According to DFT-PBEsol, the (10-10) face of hexagonal CoAl (space group P63/mmc, No. 194) (film thickness 9.3 Å) (remark: doubtful: the cells may differ in a second way, such as a distortion that only some of them made, so their differences needn't come from the stated change) has a density of states within about 0.4 eV of the Fermi energy of 0.922 states/eV per atom, a spin polarization ratio near the Fermi energy of -21.07 % and a largest local spin magnetic moment μ_spin of 0.576 μB.
According to DFT (LDA), a neutral N interstitial in orthorhombic Zr4CN3 (space group Pmmm, No. 47) (32-atom supercell) has a density of states within about 0.4 eV of the Fermi energy of 0.279 states/eV per atom.